| Crystal | Case | Theory | Result |
|---|---|---|---|
| gaseous FeF2(CO)4 | name: tetracarbonyldifluoroiron | ωB97M-V//ωB97X-D3(BJ) | Fe 3d weight in the excess-electron MO of the rearranged anion 67 %; C 2p weight in the excess-electron MO of the rearranged anion 10 %; C 2s weight in the excess-electron MO of the rearranged anion 9 %; F 2p weight in the excess-electron MO of the rearranged anion 6 %; O 2p weight in the excess-electron MO of the rearranged anion 4 %; RMS radius of the excess-electron orbital in the rearranged anion 1.3 Å |
| gaseous FeH2(CO)4 | name: tetracarbonyldihydridoiron | ωB97M-V//ωB97X-D3(BJ) | Fe 3d weight in the excess-electron MO of the rearranged anion 54 %; C 2p weight in the excess-electron MO of the rearranged anion 19 %; O 2p weight in the excess-electron MO of the rearranged anion 8 %; C 2s weight in the excess-electron MO of the rearranged anion 8 %; fraction of the rearranged anion's excess-electron orbital lying outside the occupied free-atom shells 5 %; RMS radius of the excess-electron orbital in the rearranged anion 1.6 Å |